Computed values

compound; symmetry; system; method; remark; result
Ge6Si3C; R3m; -1.2% biaxial strain in the (0001) plane; PBEsol; -; "DOS near E_F (about ±0.2 eV) 0.063 states/eV per atom; strain energy E_s 3.542 meV/atom; avg. in-plane stress (+ = tension) -2.414 GPa"
C7BrF4N; Pna21; at 2 GPa; HSE06+D3; -; "computed smallest direct gap 4.158 eV; reciprocal of the direction-averaged inverse hole effective mass 2.374 m_e"
ScB3N4; P-43m; P-43m order; r2SCAN; -; median of the optical transition energies 8.886 eV
TaGe2; I4/mmm; -; r²SCAN+rVV10; -; formation energy from the elements -0.19 eV atom⁻¹
BaReF6; R-3m; -; AM05; doubtful: it includes the strain energy of another functional's geometry; formation energy from the elements -2.67 eV atom⁻¹
Cu4SnGeTe6; Cm; -1% uniaxial strain along [010]; PBEsol; -; volume 27.0 Å3/atom
Te2SeSO8; Cm; -0.8% uniaxial strain along [100]; HSE06; -; "cell parameter a 13.04 Å; cell parameter along the b axis 6.640 Å; cell parameter along the c axis 4.519 Å; crystal density 4.412 g/cm3; average nearest-neighbour interatomic distance 1.703 Å; shortest O–neighbor distance in the first coordination shell 1.505 Å"
La8Pt2Se2TeS3; C2/m; -0.75% biaxial strain in the (100) plane; HSE06; -; "DOS near E_F (about ±0.4 eV) 0.489 states/eV per atom; strain energy E_s 1.723 meV/atom; avg. in-plane stress (+ = tension) -1.359 GPa"